DFT results

We ran rev-vdW-DF2 on Ti2SiN (R-3m) (fixed Ti2GeN cell) and found that its near-Fermi-level density of states (DOS, window half-width ≈ 0.2 eV) is 0.723 states/eV per atom and its Fermi-surface average of v_F is 3.792 10⁵ m/s.
When Fe5PtPdNi (Immm) is calculated with MACE-MPA-0 (machine-learned potential), the E_form is 0.0 eV per atom.
We ran DFT-r2SCAN on KIBr2 (P63/mmc) and found that its electron effective mass is 0.72 m_e.
When As2S2Se (R-3m) is calculated with rev-vdW-DF2, the bulk modulus K is 42 GPa.